Computed values

According to r2SCAN meta-GGA, a (1 0 0) slab of SnIrBr5 in P2_1, No. 4 has a surface energy per unit area of 0.03 J m⁻².
At the r2SCAN meta-GGA level, a (3 3 1) slab of C15 ScAl2 in Fd-3m, No. 227 shows a surface energy per unit area of 1.55 J m⁻².
According to r2SCAN meta-GGA, a (1 0 0) slab of NaBaB6Se in C222_1, No. 20 has a surface energy per unit area of 0.23 J m⁻².
According to r2SCAN meta-GGA, a (2 1 0) slab of Sr3AsI3 in I4_132, No. 214 has a surface energy per unit area of 0.35 J m⁻².